Within PET-OMAD-S (machine-learned potential), Ta₃W₃Al₂ in R32 is found to have a compression modulus of 205 GPa.
Within rigid-ion Morse (force field), Al₄Zr₃O₁₂ in R3̄ is found to have a compression modulus of 257 GPa.
Au2In2SnBi in Cm was studied in PET-MAD-S 1.6 (machine-learned potential), where its compression modulus equals 63 GPa.
Within DFT-PBEsol, Hf2PtPb in P4/mmm is found to have a compression modulus of 143 GPa.
Within DFT-PBEsol, LaPbSbO₆ in P312 is found to have a compression modulus of 125 GPa.
Within DFT-PBEsol, ZrPt6Zn5 in Cmmm is found to have a compression modulus of 199 GPa.
Within PET-OMAD-S+D3(BJ) (machine-learned potential), Si₅C₃ in I4̄2m is found to have a compression modulus of 171 GPa.
Within DFT-r2SCAN, SrAl₂Ge₂O₈ in P3̄ is found to have a compression modulus of 93 GPa.
FrNbF₆ in R3̄ was studied in DFT-r2SCAN, where its compression modulus equals 15 GPa.
YAu₂Ga₂ in P4/nmm was studied in DFT-PBEsol, where its compression modulus equals 113 GPa.
Pt₂PdTe₆ in P3̄1m was studied in DFT-PBEsol, where its compression modulus equals 64 GPa.
Within DFT-PBEsol, Fe₇Ga₃ in C2/m is found to have a compression modulus of 183 GPa.
KNa₂Au₃AsP in R3m was studied in SG4, where its compression modulus equals 34 GPa.
Within DFT-r2SCAN, xenotime-type scandium arsenate is found to have a compression modulus of 163 GPa.
Within DFT-PBEsol, Ag₃Sb in P6₃/mmc is found to have a compression modulus of 100 GPa.
Within DFT-r2SCAN, V₂MoGe₂ in P4/mbm is found to have a compression modulus of 192 GPa.
Within rVV10, CoIn4 in Pm-3m is found to have a compression modulus of 53 GPa.
Within DFT-PBEsol, MnCo₃ in I4/mmm (remark: doubtful) is found to have a compression modulus of 207 GPa.
Within SevenNet-l3i5 (machine-learned potential), AgCu in P4/mmm is found to have a compression modulus of 107 GPa.
Within DFT-r2SCAN, MgAg₂SiTe₂S₂ in C2 is found to have a compression modulus of 49 GPa.
Within MACE-MPA-0 (machine-learned potential), Mg₃PtPd₂ in P4/mmm (remark: doubtful: it relaxed to a cell whose proportions differ from the given one's by over 8%) is found to have a compression modulus of 96 GPa.
Within rVV10, TaWO₄ in Cm is found to have a compression modulus of 105 GPa.
Y₆C₂NTe₃ in C2/m was studied in DFT-PBEsol, where its compression modulus equals 97 GPa.
Within MACE-MPA-0 (machine-learned potential), TiHf₂NbO₈ in Cmmm is found to have a compression modulus of 197 GPa.